## NaLaSe2 (space group R-3m)
MACE-MPA-0 (machine-learned potential) results
ΔEf: -1.77 eV/atom

## Mg2RuSn (space group P6_3/mmc), neutral Sn-on-Mg antisite, 32-atom cell
hybrid DFT (HSE06) results
remark: doubtful: the average over energy may be far from the value at the Fermi level itself, and can even change the other way
D(E) averaged from about 0.4 eV below to about 0.4 eV above EF: 0.477 states/eV per atom